the gas-phase dissociation LaH(NHMe)2 → La(NHMe)2 + H | r2SCAN-D4//ωB97X-D3(BJ) (remark: not checked against measurements) | dissociation energy at 0 K: 2.82 eV
gaseous InCl2(NMe2)⁻, doublet, anion of: dichloro(dimethylamido)indium | ωB97X-D3(BJ) | zero-point energy: 2.249 eV
CHCC adsorbed on Si/Ti-terminated Ti5Si3(0001) | rev-vdW-DF2 (remark: this method missed its lab check; the program warned about an electronic state) | formation energy with CH₄(g) and H₂(g) as reference states: 2.66 eV
interstitial O in amorphous Ga-Zn oxide (Ga:Zn = 5:1), at a site where it rests at charge 0 as a peroxide ion, with O bonded to Ga at 1.93 Å, Ga at 1.95 Å, and O bonded to Ga at 2.02 Å, Ga at 2.04 Å, Fermi level at the conduction band minimum, against ½O2 | HSE06 (remark: a learned potential made the glass; not checked against measurements, and a related check on crystals missed; a single hole may be bound too weakly; one site in one model; includes a lasting rearrangement of the glass) | defect formation energy E^f[X^q] for q = -1: -0.54 eV
polar orthorhombic (Pca21) ZrO2 with Sc on 12.5% of the cation sites and Ta on 12.5% of the cation sites, stress-free, one quasi-random Zr24Sc4Ta4O64 cell | r2SCAN+rVV10 (remark: not checked against measurements) | VRH bulk modulus: 202 GPa | arithmetic mean of the Voigt and Reuss shear moduli: 108 GPa
tetragonal (P42/nmc) HfO2 with Ti on 9.38% of the cation sites, stress-free, one quasi-random Hf29Ti3O64 cell | r2SCAN+rVV10 (remark: the tetragonal cell is distorted, and is tetragonal only on average; the cell is held, and may deform if free) | ω_eff of the polar phonons: 199 cm^-1
tetragonal P42/nmc HfO₂ with In substituting 12.5% of the cation sites and charge-compensating vacancies on 3.12% of the O sites, zero stress, one Hf₂₈In₄O₆₂ special quasirandom structure (SQS) | HSE06 (remark: not checked against measurements; the tetragonal cell is distorted, and is tetragonal only on average) | theoretical E_gap (counting any defect levels): 5.22 eV
the reaction CF3C(O)2CHC(O)O* → CF3C(O)2CHCO* + O* on Cu(111) | optB88-vdW//rev-vdW-DF2 (remark: the same calculation in rev-vdW-DF2 missed its lab check) | activation energy from the adsorbed reactant: 0.72 eV
an isolated pair of neutral Ne and Tl atoms, lowest electronic state found, relative to the separate atoms | scalar-relativistic LDA (remark: not checked against measurements) | interaction potential at an internuclear distance of 0.25 Å: 7781.6 eV | interaction potential at an internuclear distance of 0.3 Å: 5000.5 eV | interaction potential at an internuclear distance of 0.35 Å: 3373.4 eV | interaction potential at an internuclear distance of 0.4 Å: 2365.9 eV | interaction potential at an internuclear distance of 0.45 Å: 1701.9 eV | interaction potential at an internuclear distance of 0.5 Å: 1244.1 eV
the gas-phase dissociative ionization e⁻ + SnMe3(CH2Ph) → SnMe3 + CH2Ph⁺ + 2 e⁻ | B2GP-PLYP-D3(BJ)//ωB97X-D3(BJ) (remark: not checked against measurements) | E_th (thermochemical, 0 K): 9.69 eV
wurtzite AlN co-doped with Mg (16.7% of cation sites) and Ta (8.33% of cation sites), (0001)-oriented film at 0% biaxial strain, single Al₃₆Mg₈Ta₄N₄₈ special quasirandom structure | r2SCAN+rVV10 (remark: not checked against measurements) | basal-plane static dielectric constant at fixed strain: 8.48 | low-frequency dielectric constant for E ∥ c, clamped cell: 10.33
displacement of 2 H₂O from [Cd(H₂O)₇]²⁺(aq) by HO₂⁻(aq) to form [Cd(HO₂)(H₂O)₅]⁺(aq), ligand, in any protonation state: peroxide | LC-ωPBE-D3(BJ)/SMD//B3LYP-D4 with no outer waters (remark: the same calculation in ωB97M-V/SMD missed its lab check; the method's mean absolute error on like measurements is 8.8 log units; a structure keeps a stray imaginary mode) | log K for binding at 25 °C: 10.6
aniline adsorbed on fluorinated anatase TiO2(101), with 5.2 terminal F and 5.2 bridging F per nm², non-dissociative adsorption, θ = 0.86 nm⁻² | RPBE-D3//r2SCAN+rVV10 (remark: not checked against measurements; its spin isn't that in which it was relaxed; the gap nearly closes, so it's sensitive to the cell and method) | adsorbate binding energy E_b (more negative = stronger binding): -0.93 eV
unsupported 3-cation-layer HfO₂ (111) slab cleaved from the cubic Fm-3m phase, symmetry-restricted, without adsorbates | r2SCAN+rVV10 (remark: not checked against measurements; keeps its phase only while its symmetry is held) | mean bond length in cation plane 1 from each surface, averaged over both sides: 2.183 Å | mean bond length in cation plane 2 from each surface, averaged over both sides: 2.174 Å
the aqueous equilibrium HP2O7³⁻ ⇌ P2O7⁴⁻ + H⁺, ligand, in any protonation state: pyrophosphate | LC-ωPBE-D3(BJ)/SMD//B3LYP-D4 with no outer waters and a literature proton hydration energy (remark: the same calculation in ωB97M-V/SMD missed its lab check; the method's mean absolute error on like measurements is 3.8 log units) | acid ionization constant (pK_a) at 25 °C: 16.3
Ti(OiPr)4 adsorbed on a free monolayer of h-BN, coverage 0.74 per nm², intact | r2SCAN+rVV10 (remark: not checked against measurements) | adsorbate binding energy E_b (more negative = stronger binding): -0.89 eV